Simulation summary

A Rh substitutional (RhSi) in diamond cubic elemental silicon (total magnetic moment 0 μB for q = +1 and 1 μB for q = 0) was studied in HISS, where its mass-weighted displacement ΔQ between the charge states (+1/0) equals 2.37 amu^½ Å and its largest displacement of an atom between the charge states (+1/0) equals 0.15 Å.

Within HISS, the Sn–H complex (Sn<sub>Ge</sub>–H<sub>i</sub>) in diamond-cubic germanium (Fd-3m) (total magnetic moment 0 μB for q = +1 and 1 μB for q = 0, metastable configuration at q = 0) (remark: one charge is never the lowest (negative U); the pair isn't bound at some charges) is found to have a mass-weighted displacement ΔQ between the charge states (+1/0) of 1.39 amu^½ Å and a largest displacement of an atom between the charge states (+1/0) of 0.09 Å.